1. YOs2B2 in Fddd: r2SCAN meta-GGA V/N 14.6 Å3/atom
2. H–Si(O)–S–Si–Cl dimer under a strain of +0.5%: VASP (PBE, half hole) right-atom Si 2p BE shift 1.37 eV
3. full-Heusler Ni2ZrSn (1 1 1) surface, without spin polarization: r2SCAN meta-GGA E_vac − EF 4.66 eV
4. Sc6TeO12 in R-3: r2SCAN meta-GGA net magnetization 0.00 Bohr magnetons per atom
5. sample of GaSb with 10^17.3 Zn and 10^19.2 B dopant atoms per cubic centimeter that was grown at 700 °C (anion share 0.5, hydrogen pressure 10^−1 bar) before annealing at 700 °C: VASP (PBEsol with hybrid band edges) log₁₀(p/cm⁻³) 18.98, acceptor energy level 0.0107 eV, log10 of the compensating charge concentration in cm⁻³ 15.81, dopant supersaturation 0.956 eV
6. PaB2P2N7 (1 1 0) surface in Pmn2_1: r2SCAN meta-GGA surface energy σ 0.82 J m-2
7. Li3AgTe2 in Cmcm: r2SCAN meta-GGA net magnetization 0.00 Bohr magnetons per atom
8. Ir(111)-supported Cu3Au with an applied strain of +1.5% at 400 °C: RPBE harmonic vibrations stretching frequency ν(M–CO) at the on-top site 389 1/cm, C-O stretch freq. (CO, top site) 2048 1/cm
9. FrPaO3 (1 0 0) surface in Pm-3m: r²SCAN+rVV10 surface energy σ 0.85 J m-2
10. TiTaC2 in R-3m: r2SCAN meta-GGA ρ_calc 9.86 g/cm3, formation energy ΔEcp relative to the most competing phases 10 meV/atom, atomization energy per atom 7.86 eV per atom, DOS(EF) 0.28 per eV per atom
11. HoOsIrP2 in P4/nmm: r2SCAN meta-GGA formation energy -1.00 eV per atom
12. indium(III) arsenate (InAsO4) in I4_1/a: r²SCAN+rVV10 V/N 10.8 Å3/atom